First-principles data

Calculations on the (11-20) surface of RaCd2As2 [P-3m1] (6.8 Å film) with HSE06 yield a conduction band minimum below the vacuum level of 3.24 eV.
Calculations on TlCdCrCl6 [P312] with HSE06 yield a magnetization M of 0.33 μB/atom.
With r2SCAN+SOC, we obtain for Ag<sub>6</sub>La<sub>2</sub>Ca (10-10) [P6/mmm] (14.3 Å slab) a vacuum work function of 3.43 eV.
Calculations on the (110) surface of Co4Pt4Ni [I4/mmm] (11.2 Å film) with GAM yield a surface energy per unit area of 2.19 J/m².
Calculations on a sheet of VSe2 [P-6m2] (2 layers) with r2SCAN+D3(BJ) yield a largest local spin magnetic moment μ<sub>spin</sub> of 1.107 μ_B.
Calculations on a neutral Sr vacancy in Ir<sub>2</sub>SrB<sub>2</sub> [Fddd] (30-atom simulation cell, with respect to the elemental phases) with PBEsol yield a defect formation energy of 3.55 eV.
Calculations on a neutral Hg-on-In antisite in RbHg2InTe4 [I222] (32-atom cell) with PBEsol yield a largest local spin magnetic moment μ<sub>spin</sub> of 0.087 μ_B.
With HSE06, we obtain for ZnZr<sub>2</sub>Mg<sub>2</sub> [I4/mmm] (remark: doubtful: it includes the strain energy of another functional's geometry) an E<sub>form</sub> of -0.08 eV per atom.